Calculated properties

BaPd4B in Pnma, (001) slab, film 11.9 angstroms in thickness
functional: DFT-PBEsol
surface energy γ: 1.10 J/m2

Hf2SeTe3 in Pm
functional: rVV10
bulk modulus K: 29 GPa

Hf2Ta2V3C7 in R-3m
functional: DFT-PBEsol
density of electronic states g(E) within roughly 0.4 eV on either side of the Fermi level: 0.415 states/eV per atom
G_VRH: 207.3 GPa
aggregate Young's modulus Y (VRH): 505.8 GPa
C11: 567.1 GPa
C12: 154.3 GPa
C13: 183.0 GPa

Cu3Nb2O8 in P-1, B substituting for Cu (site 1 of 2), 1 in 6
functional: DFT-PBEsol
remark: not the ground state
density of electronic states g(E) within roughly 0.4 eV on either side of the Fermi level: 0.255 states/eV per atom
spin polarisation of the electronic states near the Fermi level: -41.64 %
total magnetic moment per cell: 3.996 μB
maximum local spin moment: 0.579 μB

USb in Fm-3m, (001) surface, 15.2 Å film
functional: DFT-PBEsol
work function: 3.86 eV

Hf3S2SeTe3, neutral Se vacancy in a sheet, 36-atom cell, from the pure elements
functional: DFT-r2SCAN
defect formation energy: 4.06 eV

Ti2InN, slab model of the (11-20) surface, film thickness ~9 Å, plane indexed on the ordered lattice, Tl replacing the outermost In atoms
functional: DFT-PBEsol
work function: 3.67 eV

Pd2TlSe3 in P-3m1, cobalt dopant on a palladium site (CoPd) (6-fold site), 1-in-12 replacement
functional: N12
substitutional energy: 0.00 eV

La3CuSnS7 in P6_3
functional: DFT-r2SCAN
computed largest eigenvalue gap in the neighborhood of the Fermi level: 2.109 eV
computed electronic gap between occupied and empty levels: 2.109 eV

Bi3NbO7 in C222_1, neutral niobium vacancy (VNb), 44 atoms per supercell
functional: r2SCAN+D3(BJ)
total magnetic moment per cell: 1 μB
maximum local spin moment: 0.142 μB

Au3Cu2Zn3 in P-62m, Pd substituting for Au, 1 in 9
functional: DFT-PBEsol
substitutional energy: -0.53 eV

CrCoB in Fmmm, (110) slab, film 3.5 angstroms in thickness
functional: DFT-PBEsol
remark: doubtful
surface energy γ: 3.32 J/m2

Hf2MoGa5 in I4/mmm, neutral Ga vacancy (next to 6 Ga, 4 Hf and 2 Mo), 32-atom cell, from the pure elements
functional: DFT-r2SCAN
defect formation energy: 1.55 eV

CdInPSe, (11-20) film, about 8 Å thick (on the ordered crystal's own axes), with As for the outermost P
functional: TASK
electron affinity: 3.21 eV

Mg3Se2Te in Cc, (010) slab, film 19.4 angstroms in thickness
functional: DFT (LDA)
valence band maximum below the vacuum level: 6.18 eV

RhAu3Cu4 in C2/m, (100) slab, film 10.0 angstroms in thickness
functional: r2SCAN+SOC
remark: doubtful: it includes the strain energy of another functional's geometry
surface energy γ: 1.60 J/m2

MgRh2 in Fd-3m, lead dopant on a magnesium site (PbMg), 25% Pb doping
functional: DFT-r2SCAN
a-axis lattice constant: 7.280 angstrom
doped-site bond distance d_avg, averaged over the 16 nearest neighbours: 3.077 angstrom
change in average atomic volume: 1.699 %

Ca2ScPd4Ge3 in P-4m2
functional: TM
density of electronic states g(E) within roughly 0.4 eV on either side of the Fermi level: 0.572 states/eV per atom

YRhAu2 in P4/mmm, neutral yttrium vacancy (VY), 32-atom supercell, elemental reference states
functional: PET-MAD-S 1.6 (machine-learned potential)
defect formation energy: 3.65 eV

Y2IrNi in Amm2, (010) slab, film 5.8 angstroms in thickness
functional: DFT-HSE06
remark: doubtful: it includes the strain energy of another functional's geometry
surface energy γ: 1.55 J/m2

RbScTl2I6 in R3, lead dopant on a thallium site (PbTl) (site 1 of 2), 1-in-6 replacement
functional: DFT (LDA)
remark: doubtful: it includes the strain energy of another functional's geometry
substitutional energy: 1.04 eV

CsPbTlBr6 in P312
functional: SevenNet-0 (machine-learned potential)
minimum optical phonon frequency ω_min at the Γ point (imaginary modes negative): 33.29 cm⁻¹

W3ZrS6Te2 in Imm2
functional: HSE06+D3(BJ)
density of electronic states g(E) within roughly 0.4 eV on either side of the Fermi level: 0.260 states/eV per atom

WRhPt in Imm2, (100) slab, film 6.8 angstroms in thickness
functional: DFT-HSE06
remark: doubtful: it includes the strain energy of another functional's geometry
surface energy γ: 2.89 J/m2